First-principles data

When a Ga atom (bonded to 5 O at 1.80 to 2.19 Å; 4.1 Å from the defect's centre; 0.9 Å into the amorphous InGaZnO4 from the interface) at C on O's site with added H (charge +7; 4.5 Å into the amorphous InGaZnO4 from the interface) in a stack of all-amorphous SiO₂-on-InGaZnO₄ stack is calculated with HSE06 ΔSCF (remark: atoms' shifts narrowly missed their lab check; one small model of the interface; includes a wider rearrangement of the stack; an unsure alignment; atoms move off their sites), the core-level Ga 2p binding-energy shift (relative to the mean line inside the amorphous InGaZnO4 without the defect) is 1.72 eV.

When an H atom (neighbours Zn at 1.61 Å (which has 4 O), Zn at 1.62 Å (3 O); nearest O at 2.58 and 2.71 Å) at interstitial H (charge -1; as H on metal; nearest metals Zn at 1.6 Å, Zn at 1.6 Å, Zn at 2.8 Å, Zn at 2.9 Å and Zn at 3.2 Å) in amorphous oxide of Ga and Zn in the atomic ratio 1:5 is calculated with HSE06 on r2SCAN geometries (remark: such values missed their lab check, which had only other elements; a learned potential made the glass; usually not the lowest form at this charge; includes a lasting rearrangement of the glass), the quadrupole coupling C_Q of ²H is 0.097 MHz and the field-gradient asymmetry η is 0.20.

When the reaction La-O + HCl → La-Cl + H-O of one molecule with one La-O bond in vitreous La₂Hf₂O₇ (one representative site: d(La–O) = 2.55 Å, attacked La neighbors 8 O, leaving O neighbors 2 Hf + 2 La, ∠La–O–X = 95°, 99°, 129° from this bond) is calculated with r2SCAN+rVV10 (remark: this method missed its lab check on reaction energies; a learned potential made the glass; other bonds change too; the search is unsure in glasses with a metal; the molecule falls apart with no barrier; the attacked bond doesn't fully break), the reaction energy (from the free gas and the empty glass, negative if favourable) is -1.09 eV.

When La at the Al position neighboring Zn at the Al position in α-alumina (R3̄c, No. 167) (charge 0, spin 1/2, about C1 symmetry, nucleus: Al with 6 O at 1.85 to 1.96 Å, 1.9 Å from the atom with the most spin) is calculated with DD-PBE0 on HSE06 geometries (remark: the isotropic part lacks core polarization), the isotropic ²⁷Al hyperfine coupling a is -12.4 MHz and the axial ²⁷Al hyperfine coupling b (A∥ = a + 2b) is 2.05 MHz.

We ran r2SCAN+rVV10 on the band of the antisymmetric C-H stretch of CH3 bonded to Si (6 modes per cell) at the reacting site before the step O-SiMe3* + [AlMe2(OiPr)]2 → O-Al2Me3(OiPr)2* + SiMe4 (earlier: SiMe3(NMe2) binds at O-H and loses NMe2 as HNMe2) on OH-terminated α-cristobalite SiO₂(101) with 4.9 single Si-OH groups per nm² (cell area 1.6 nm²) (remark: such values missed their lab check in r2SCAN+rVV10) and found that its harmonic wavenumber of the band's lowest mode is 3089 cm-1, its harmonic wavenumber of the band's highest mode is 3098 cm-1, its harmonic wavenumber (as seen by a field normal to the surface) is 3097 cm-1 and its harmonic wavenumber (as seen by a field parallel to the surface) is 3091 cm-1.

We ran r²SCAN on N at the P position neighboring Si at the In position in InP (indium phosphide) (charge +1, C3v symmetry, local vibrational mode: the highest of 6, mainly a stretch of Si-N) and found that its share of the mode's kinetic energy (on the defect's N) is 0.70, its share of the mode's kinetic energy (on the defect's Si) is 0.29 and its angle of the motion from a ⟨111⟩ direction (for the defect's N) is 0 degrees.

When gaseous Al(NEt2)3 (name: tris(diethylamido)aluminium) is calculated with binary-encounter-Bethe (BEB) theory on Hartree-Fock orbitals with an ωB97M-V threshold (remark: this method missed its lab check), the peak total electron-impact ionization cross section is 41.2 Å².

We ran HSE06 ΔSCF on r2SCAN+rVV10 geometries on a surface Hf atom (bonded to 3 O and 4 F, and to Cl of the adsorbate; 2.7 Å below the adsorbate-free surface's top heavy atom) beside intact adsorbed HCl on amorphous HfO₂ surface with F at an areal density of 6.7 atoms/nm² (adsorption density 0.84 nm⁻²) (remark: its lab check passed, but had no case like this; one small patch, and a learned potential made the glass; the surface is metastable, as it has a lower form; its calibration, in a metal, may not carry over; at best metastable, as a reacted form is lower; less sure for a transition metal in a compound) and found that its core-level Hf 4f7/2 binding energy (from the vacuum level of the adsorbate-free surface, calibrated to one measured line) is 22.86 eV.

When gaseous OsO2Cl2 (name: dichlorodioxoosmium) is calculated with G0W0@ωB97X-D3(BJ)//ωB97X-D3(BJ) (remark: not checked against measurements), the binding energy of occupied level 7 (counted from the highest, with levels of like energy grouped) is 13.5 eV, the binding energy of occupied level 8 (counted from the highest, with levels of like energy grouped) is 14.6 eV, the binding energy of occupied level 9 (counted from the highest, with levels of like energy grouped) is 15.3 eV, the binding energy of occupied level 10 (counted from the highest, with levels of like energy grouped) is 15.3 eV, the binding energy of occupied level 11 (counted from the highest, with levels of like energy grouped) is 16.2 eV and the binding energy of occupied level 12 (counted from the highest, with levels of like energy grouped) is 16.7 eV.

We ran r²SCAN on an O atom (bonded to 3 In and 1 Zn; 3.59 Å from the defect) at an O vacancy holding one H (charge -1; as H on metal; the missing O was bonded to 1 In and 2 Zn; nearest metals Zn at 1.7 Å, Zn at 1.9 Å, In at 2.1 Å, Zn at 3.3 Å and Zn at 3.5 Å) in amorphous oxide of In and Zn in the atomic ratio 1:1 (remark: not checked against measurements; a learned potential made the glass; it may ionize in a larger cell; metals trap two of the electrons, and in HSE06 such forms are almost never as stable as charge +1; without the cell's charged background, about 0.2 eV higher per unit of positive charge; with the core hole its sign may differ) and found that its initial-state O 1s binding-energy shift (relative to its element's mean in the defect-free film) is -0.13 eV and its initial-state O 1s binding-energy shift (relative to the same atom without the defect) is 0.03 eV.

We ran PBE0-D3(BJ)/SMD//B3LYP-D4 on hydrolytic cleavage of the silicon–nitrogen bond of the SiCN model compound SiF₃-N(CH₃)SiH₃ facilitated by aqueous H₃PO₄ (3 additional explicit H₂O, etchant at 1 mol L⁻¹, associative reaction path) (remark: this method missed its lab check; ωB97M-V's Si-N barriers are far below those from measured etch rates) and found that its Gibbs energy barrier at 25 °C (largest rise from the reactants or any minimum reached first) is 48.5 kJ/mol and its log10 of the Eyring rate per bond in s⁻¹ (25 °C, 1 mol/L of etchant) is 4.3.

We ran TASK on r2SCAN geometries on Ge-substituted Zn₂SnO₄ (P₄₁₂₂) (3.12% Zn-site substitution, [Ge] = 7.7×10²⁰ cm⁻³) (ordered array of neutral impurities, 6 nearest-neighbor O, pure host's r2SCAN lattice, local symmetry 2, spin-orbit coupling neglected) (remark: not checked against measurements; another form is close in energy, and other methods may prefer it) and found that its Fermi level above the conduction band edge (undoped host with as many electrons in jellium) is 1.300 eV.

We ran RPBE//rev-vdW-DF2 on the dissociation of adsorbed N₂O into adsorbed NO and N on CO-precovered Mo(110) (10.7 CO per nm²) (surface cell area 1.12 nm²) (remark: an adsorbed state may be short-lived; the barrier may be too high, as the path starts above the reactants' lowest state; the reactant is unbound in this method, so this means little) and found that its activation barrier from the adsorbed reactant is 0.17 eV.

When vacancy-assisted Ir migration in OsAl (Pm3̄m, No. 221) (Os sublattice, paired with V_Os, rich limits at the elemental references or the onset of spontaneous vacancy formation, other compounds not considered) is calculated with r²SCAN (remark: this method missed its lab check; an upper bound; diffusion in real samples may be far faster), the activation energy of diffusion with equilibrium vacancies (Os-rich) is 4.34 eV and the activation energy of diffusion with equilibrium vacancies (Al-rich) is 3.45 eV.

We ran r2SCAN+rVV10 on Rh5 cluster adsorbed on the clean (1̄11) surface of monoclinic ZrO₂ (lowest in energy among the heaped or upright isomers) and found that its shortest Rh-Rh distance within the cluster is 2.44 Å, its shortest distance to a surface O atom is 2.02 Å, its net Bader charge on the cluster is 0.15 e, its net Hirshfeld spin moment on the cluster is 4.8 μB and its adhesion energy against the free cluster frozen in this shape (positive if bound) is 6.78 eV.

We ran PBEsol on randomly placed Ga atoms on Si sites in TiSi₂ (titanium disilicide) (Fddd, No. 70) (c = 11.9/100 per lattice site, or 18% relative to Si sites only) and found that its root-mean-square displacement of the atoms from their lattice sites is 0.05 Å and its largest principal strain against the perfect crystal at equal volume (in any cell, uncertain by up to 2 points) is 0.2 %.

When an In atom (neighbours O at 2.06, 2.09, 2.11, 2.16 and 2.18 Å; nearest metal Zn at 3.07 Å) in amorphous In-Ga-Zn oxide (In:Ga:Zn = 1:3:6) (defect-free, quenched sample 8) is calculated with r2SCAN ΔSCF (remark: not checked against measurements; a learned potential made the glass), the core-level In 3d binding-energy shift (relative to its element's mean in the defect-free film) is 0.06 eV.

When the band of the umbrella of SiH3 bonded to Si (one mode per cell) at the reacting site after the step Si2H6(g) → Si2H5* + H* (at neighbouring atoms of two dimers in one row (bare Si and bare Ge)) on clean Si(001)-2×1 (2.4 nm² cell) is calculated with r2SCAN+rVV10 (remark: not checked against measurements; the product may have lower forms), the infrared intensity (per cell, field normal to the surface) is 0.1 km/mol.

When the reaction O-H* + WF6 → O-WF5* + HF (first ligand exchange) on AlN(101̄0) surface terminated by one OH per top-layer Al and one H per top-layer N (0.93 nm² surface cell) is calculated with ωB97M-V//r2SCAN+rVV10 (remark: not checked against measurements; other bonds change too), the adsorption energy before reaction (negative if bound) is -1.18 eV.

When a Ga-on-Zn antisite defect neighboring a Zn-on-Ga antisite defect in InGaZnO₄ (IGZO) (P2/m, No. 10) (ordered cations, spin moment of 1 μB in the +1 charge state and 0 μB in the 0 charge state, with the +1 state in a metastable geometry) is calculated with HSE06 (remark: from an extrapolated curve; such barriers missed their lab check, and real ones can be far lower), the Marcus capture barrier (electron capture at charge +1) is 1.10 eV, the classical capture barrier from the configuration-coordinate curves (hole capture at charge 0) is 0.12 eV and the Marcus capture barrier (hole capture at charge 0) is 0.15 eV.

When Y on La's site next to interstitial O in hexagonal La2O3 (P-3m1) (charge -2, on the O site with 4 La at 2.37 to 2.45 Å) is calculated with r²SCAN, the Bader charge of La (one atom 3.1 Å from the defect's centre) is 2.07 e, the Bader charge of O (one atom 3.3 Å from the defect's centre) is -1.36 e, the Bader charge of O (one atom 3.4 Å from the defect's centre) is -1.41 e, the Bader charge of La (one atom 3.8 Å from the defect's centre) is 2.08 e, the Bader charge of La (one atom 4.2 Å from the defect's centre) is 2.06 e and the Bader charge of La (one atom 4.3 Å from the defect's centre) is 2.08 e.

When an O atom (bonded to 1 In and 2 Ga; 3.46 Å from the defect) at an O vacancy holding two H (charge +2; as one H on metal and a hydroxyl; the missing O was bonded to 3 Ga; nearest metals Ga at 1.8 Å, Ga at 2.3 Å, Ga at 2.7 Å, Ga at 3.0 Å and Ga at 3.0 Å) in amorphous oxide of In and Ga in the atomic ratio 1:2 is calculated with r²SCAN (remark: such values missed their lab check; a learned potential made the glass), the quadrupole coupling C_Q of ¹⁷O is 4.32 MHz and the field-gradient asymmetry η is 0.64.

We ran r2SCAN+rVV10 on BN (boron nitride) (P6₃/mmc, No. 194) (layered hexagonal structure, uniaxial tension along [21̄1̄0], other stresses relaxed) (remark: past the first instability in r2SCAN+rVV10) and found that its gap between the layers (at 40% tensile strain) is 2.774 Å.

We ran r2SCAN-D4//ωB97X-D3(BJ) on the reaction of GeCl₂(NH₂)₂ with NH₃ to form GeCl(NH₂)₃ and HCl in the gas phase (remark: the same calculation in ωB97M-V missed its lab check on activation energies; the saddle lies below the separated products) and found that its activation enthalpy at 298 K (from separated reactants, singlet path) is 7.9 kJ/mol.

When ruthenium interstitial in amorphous ZrSiO₄ (q = +3, E_F = E_g/2 above the VBM, average of the lowest-energy sites of all cells) is calculated with r²SCAN (remark: not checked against measurements; a learned potential made the glass), the solution energy (against bulk Ru) is 3.19 eV and the solution energy (against a free Ru atom) is -3.08 eV.

When an O atom (bonded to 1 In and 3 Zn at 1.92 to 2.10 Å) in amorphous oxide of In and Zn in the atomic ratio 1:2 (no defects, quench #5) is calculated with HSE06 on r2SCAN geometries (remark: such values missed their lab check; a learned potential made the glass), the quadrupole coupling C_Q of ¹⁷O is -2.83 MHz.

When the (101̄0) facet of Y (yttrium) (P6₃/mmc, No. 194) (outermost Y atom of a relaxed 1×1 slab, thickness 16.0 Å, interlayer spacing 2.13 Å at the cleavage plane) is calculated with r²SCAN (remark: a lower, probably false magnetic state was set aside), the outward displacement from the bulk site is -0.10 Å, the lateral displacement from the bulk site is 0.00 Å and the shortest Y-Y distance is 3.56 Å.

When a C atom (in C3H7O; bonded to 3 H and C; one of 2 alike) of reacted AlMe2(OiPr) (split into Al (on N), 2 × CH3 (on Si) and C3H7O (on Si)) on clean (0001) surface of β-Si₃N₄ (adsorption density 0.67 nm⁻²) is calculated with r2SCAN+rVV10 (remark: the surface is metastable, as it has a lower form; other products may be lower), the bond length C-H is 1.09 Å, the bond length C-C is 1.51 Å and the height above the adsorbate-free surface's top heavy atom is 2.1 Å.

We ran TASK on r2SCAN geometries on 3C-SiC (space group F-43m) with 1.56% of the C atoms replaced by Pb (7.6×10²⁰ cm⁻³) (periodic dopants in the neutral charge state, lattice vectors of the r2SCAN-relaxed undoped host, spin-orbit effects omitted) (remark: not checked against measurements) and found that its dopant scattering potential for electrons (rms matrix element times cell volume, between states 1.44 Å⁻¹ apart and 0.00 eV from the band edge) is 150 eV Å³.

When wurtzite AlN co-doped with B (8.33% of cation sites) and Gd (8.33% of cation sites) (unstressed, one Al₄₀B₄Gd₄N₄₈ SQS, uniform polarity inversion across the flat-layer hexagonal state) is calculated with HSE06 on r2SCAN+rVV10 geometries (remark: not checked against measurements), the switching barrier is 286.7 meV per formula unit.

When ZrSi₂ (zirconium disilicide) (Cmcm, No. 63) (C49, cell axes c < a < b, shear loading in the (010)[001] system with the other stress components held at zero) is calculated with r²SCAN, the distance between the Zr-Si neighbours that the load stretches most (at 0% shear strain) is 2.821 Å, the distance between the Zr-Si neighbours that the load stretches most (at 1.4% shear strain) is 2.837 Å, the distance between the Zr-Si neighbours that the load stretches most (at 3.5% shear strain) is 2.862 Å, the distance between the Zr-Si neighbours that the load stretches most (at 7% shear strain) is 2.912 Å, the distance between the Zr-Si neighbours that the load stretches most (at 10.5% shear strain) is 2.973 Å and the distance between the Zr-Si neighbours that the load stretches most (at 14% shear strain) is 3.063 Å.

When a short-circuited metal-insulator-metal stack (metal: Mo(110), insulator: wurtzite Al₀.₆₇Sc₀.₃₃N(0001)) (8 cation planes thick, ordered alloy with zigzag chains of the rarer cation, bcc Mo strained to fit the film, single domain, with 1/3 F added for each outermost cation at its top interface, polarized toward the top interface, planes counted from the interface that the polarization points away from) is calculated with r2SCAN+rVV10 (remark: not checked against measurements), the out-of-plane polar cation-anion offset in cation plane 7 is 0.50 Å and the out-of-plane polar cation-anion offset in cation plane 8 is 0.55 Å.